DFT results

We ran HSE06 on Ni2In in Fd-3m (remark: without LO-TO splitting) and found that its ω_max(Γ) is 326 cm⁻¹. We ran PBEsol on CuSbF6 in R-3 (remark: without LO-TO splitting) and found that its ω_max(Γ) is 484 cm⁻¹.